Q: What does HSE06 ΔSCF on r²SCAN+rVV10 geometries give for a surface Zr atom (bonded to 6 O, and to O of the adsorbate; 1.1 Å below the adsorbate-free surface's top heavy atom) beside the adsorbed product of the step O-Hf(NEtMe)3* + H2O → O-Hf(NEtMe)2(OH)* + HNEtMe (earlier: Hf(NEtMe)4 binds at O-H and loses NEtMe as HNEtMe) on hydroxylated (001) face of monoclinic-phase ZrO2 bearing 7.5 bridging OH groups per square nanometer (surface concentration Γ = 0.93 nm⁻²) (remark: its lab check passed, but had no case like this; the product may have lower forms; less sure for a transition metal in a compound)?
A: The Zr 3d5/2 chemical shift referenced to the substrate's own Zr 3d5/2 line is -0.09 eV.